Simulation summary

a-Al₂O₃ (F coverage: 7.2 nm⁻²), reaction Ru(tmm)(CO)3 → Ru(tmm)(CO)2* + CO (Ru(tmm)(CO)3 = tricarbonyl(trimethylenemethane)ruthenium), 1.11 nm² supercell | r2SCAN+rVV10 (remark: one patch of a glass that a learned potential made; the slab has a lower form) | Bader atomic charge of the F atom taking part in the reaction, at the transition state: -0.88 e | Bader atomic charge of the Ru atom taking part in the reaction, at the transition state: 0.93 e | Bader atomic charge of the C atom taking part in the reaction, at the transition state: 1.12 e
F-covered Ir(111) (1.0 F atoms per nm² on the terrace), etch step *Ir + *F → IrF(g) (the Ir is an adatom, and takes F from the terrace), 1.02 nm² surface cell | r2SCAN+rVV10 (remark: the saddle may be that of another motion) | qTS(F) of the reacting atom (Bader): -0.63 e
F-covered Cu(111) (1.1 F atoms per nm² on the terrace), etch step *Cu + *F → CuF(g) (the Cu is an adatom, and takes F from the terrace), 0.88 nm² surface cell | r2SCAN+rVV10 | qTS(F) of the reacting atom (Bader): -0.74 e
F-covered Ru(0001) (4.0 F atoms per nm² on the terrace), etch step *RuO + *F → RuOF(g) (the Ru is an adatom, and takes F from the terrace), 1.01 nm² surface cell | r2SCAN+rVV10 (remark: a structure isn't fully relaxed) | qTS(F) of the reacting atom (Bader): -0.67 e
F-covered Rh(111) (9.1 F atoms per nm² on the terrace), etch step *RhF3 + *F → RhF4(g) (the Rh is an adatom, and takes F from the terrace), 0.99 nm² surface cell | r2SCAN+rVV10 (remark: r2SCAN+rVV10's magnetism here may be an artefact) | qTS(F) of the reacting atom (Bader): -0.60 e
W(110) with 8.0 F per nm² on its terrace, etch step *WF3 + *F → WF4(g) (the W is an adatom, and takes F from the terrace), 1.13 nm² cell | r2SCAN+rVV10 | qTS(F) of the reacting atom (Bader): -0.73 e
clean (111) surface of palladium, etch step HF(g) → F (on 3 Pd) + H (on 3 Pd) (HF breaking its H-F bond), 1.05 nm² surface cell | r2SCAN+rVV10 (remark: r2SCAN+rVV10's magnetism here may be an artefact) | qTS(F) of the reacting atom (Bader): -0.61 e | qTS(H) of the reacting atom (Bader): 0.15 e
clean molybdenum (110) surface, reaction MoF6 → MoF4* + F* + F* (in which further bonds part too), 1.12 nm² supercell | r2SCAN+rVV10 | Bader atomic charge of the F atom taking part in the reaction, at the transition state: -0.71 e
F-covered Nb(110) (0.8 F atoms per nm² on the terrace), etch step *NbF4 + *F → NbF5(g) (the Nb is an adatom, and takes F from the terrace), 1.23 nm² surface cell | r2SCAN+rVV10 (remark: other bonds change too) | qTS(F) of the reacting atom (Bader): -0.78 e
hydroxylated tetragonal SrTiO3(001), SrO-ended, with 3.3 OH that bridge two Sr and 3.3 lattice OH per nm², etch step *Sr + *OH + HF(g) + H2O(g) → *Sr-F + H2O(g) + H2O(g) (HF turning OH into H2O, with H2O as the proton's relay, with its F going to Sr), 1.21 nm² surface cell | r2SCAN+rVV10 (remark: the saddle covers only a later part of the step; the saddle may be that of another motion; the surface is metastable, as it has a lower form) | qTS(F) of the reacting atom (Bader): -0.85 e
fluorinated wurtzite ZnO(101̄0) with 11.9 F/nm², ligand transfer F* + NbCl5 → Cl* + NbFCl4, which hands Cl to a top Zn atom (originally bonded to 4 F and 1 O), 1.34 nm² surface cell | r2SCAN+rVV10 (remark: the surface is metastable, as it has a lower form) | qTS(F) of the reacting atom (Bader): -0.69 e | qTS(Nb) of the reacting atom (Bader): 2.54 e | qTS(Cl) of the reacting atom (Bader): -0.60 e
LaF3(0001), ligand transfer F* + Hhfac → hfac* + HF, which hands hfac to a top La atom (originally bonded to 9 F), 1.33 nm² cell | r2SCAN+rVV10 (remark: the saddle may be that of another motion) | qTS(F) of the reacting atom (Bader): -0.75 e | qTS(H) of the reacting atom (Bader): 0.75 e
amorphous AlF₃ model, ligand transfer F* + AlCl(CH3)2 → Cl* + AlF(CH3)2, which hands Cl to a top Al atom (originally bonded to 5 F), 1.39 nm² surface cell | r2SCAN+rVV10 (remark: one site of one small amorphous model) | qTS(F) of the reacting atom (Bader): -0.92 e | qTS(Cl) of the reacting atom (Bader): -0.82 e
hydroxylated anatase TiO₂(001) with 4.7 terminal OH/nm², etch step *Ti + *OH + HF(g) + H2O(g) → *Ti-F + H2O(g) + H2O(g) (HF turning OH into H2O, with H2O as the proton's relay), 1.28 nm² surface cell | r2SCAN+rVV10 | qTS(F) of the reacting atom (Bader): -0.77 e
amorphous HfF4, ligand transfer F* + SiHCl(CH3)2 → Cl* + SiHF(CH3)2, which hands Cl to a top Hf atom (originally bonded to 6 F), 1.39 nm² cell | r2SCAN+rVV10 (remark: one site of one small amorphous model) | qTS(F) of the reacting atom (Bader): -0.79 e | qTS(Hf) of the reacting atom (Bader): 2.86 e | qTS(Si) of the reacting atom (Bader): 2.89 e | qTS(Cl) of the reacting atom (Bader): -0.66 e